Simulation summary

LDA predicts that ordered Ge0.5Sn0.5O2 (No. 65) (+3% uniaxial strain along [010]) (remark: without LO-TO splitting) has a highest phonon wavenumber at q = 0 (without LO–TO splitting) of 762 1/cm.
MACE-MPA-0 (machine-learned potential) gives Mo2Rh (No. 225) a volume per atom of 17.5 Å³ per atom.
PET-OMAD-S (machine-learned potential) predicts that ordered Ga0.2Sc0.6Al0.2N (No. 8) has a volume per atom of 10.3 Å³ per atom.
LDA gives a freestanding sheet of SnHgTeSe (+0.75% uniaxial strain in its plane, at right angles to a shortest lattice vector) (remark: doubtful) a work function of 4.98 eV.
GGA-PBEsol predicts that ordered AlP0.75As0.25 (No. 121) has a volume per atom of 21.0 Å³ per atom.
GGA-PBEsol predicts that GeSi5 (No. 156) (+1.5% biaxial strain in the (0001) plane) has a strain component in the direction normal to (0001) of -0.629 %.
PBE+D3(BJ) predicts that LuTlPI (No. 160) (-3.6% biaxial strain in the (0001) plane) has a softest optical mode frequency at q = 0 (negative if unstable) of 48.88 1/cm.
GLLB-SC gives ordered Ga0.5Al0.5N (No. 156) (+1.6% biaxial strain in the (0001) plane) a theoretical energy band gap of 4.08 eV.
GGA-PBE predicts that La2PtAlPb2 (No. 44) has a crystallographic density Dx of 9.014 g cm⁻³, a ⟨dNN⟩ of 2.917 Å, a cell parameter a of 4.450 Å, a unit-cell parameter b of 4.479 Å, a lattice parameter c of 16.90 Å and a mean distance between the lead site and the 3 closest atoms of 2.703 Å.
GGA-PBEsol gives a freestanding sheet of NbCoTe2 (+2% biaxial strain in its plane) an E_strained − E_unstrained of 8.874 meV/atom and a mean in-plane stress (σxx + σyy)/2 (negative in compression) of 2.298 N/m.
SevenNet-l3i5 (machine-learned potential) gives ordered Mg0.375Zn0.625O (No. 156) (P3m1 order with 25% unlike pairs) a ΔEf of -1.89 eV/atom.
rSCAN gives Hf2TiS3Se3 (No. 156) a theoretical min. direct gap of 0.424 eV.